DFT results

1. monoclinic La2SiO5: DFT-HSE06 calculated minimum direct band gap 6.30 eV
2. fcc Al(110)/monoclinic PbTi3O7(100), coincidence cell 3: r2SCAN+rVV10 with HSE06 band edges (remark: this method failed a lab check: a barrier's change between two metals on one substrate) electron injection barrier 0.532 eV, hole injection barrier 2.75 eV